Computed values

According to optPBE-vdW, NiInGe (F-43m) has a c44 of 21.12 GPa, a Drude ħω_p (rms average over x, y and z) of 6.394 eV, a mean ρ_0 × λ over crystal directions of 11.12 10⁻¹⁶ Ω m², a ν (Hill average) of 0.358, a longitudinal acoustic velocity (polycrystalline average) of 3.994 km/s and an isotropic aggregate V_S of 1.877 km/s. At the r²SCAN level, Sc2Sn2O7 (C2/m) shows a CBM effective mass of 0.49 m_e. At the r²SCAN level, BiTaSe4 (I41/a) shows a theoretical density of 7.033 g/cc, an average nearest-neighbour interatomic distance of 2.508 Å, a lattice parameter a of 6.590 Å, a c-axis length of 15.35 Å and a mean first-shell distance at the Se site of 2.410 Å. According to WC, CsBr (P63/mmc) (started as wurtzite) (remark: doubtful: it includes the strain energy of another functional's geometry) has a relative energy E_rel vs. the CsCl-type polymorph of 36.11 meV atom⁻¹. According to r²SCAN, zircon-type hafnium orthosilicate (shear strain of +3% between the [110] and [001] directions) has an average nearest-neighbour interatomic distance of 1.701 Å, a shortest O–X distance (X in the first shell) of 1.619 Å and a distance from oxygen to the furthest atom in its first coordination sphere of 1.628 Å. At the WC level, CsLiZnTe2 (I-4m2) shows a CBM effective mass of 0.18 m_e. According to r²SCAN, Ta5Mo3 (P4/mmm) has a cell volume per atom of 17.0 A^3/atom. According to GGA-PBEsol, BeGa2SiN4 (I-42m) (remark: without LO-TO splitting) has a highest-frequency Γ mode without LO–TO splitting of 784 cm^-1.